r2SCAN+rVV10 predicts that BiSeI in P2_1/m, monoclinic has a direction-averaged hole mass mh (harmonic mean) of 2.784 m_e.
TASK predicts that Sb2TeO6 in Ccce, orthorhombic has a direction-averaged hole mass mh (harmonic mean) of 1.437 m_e and a median energy of optical excitations of 6.941 eV.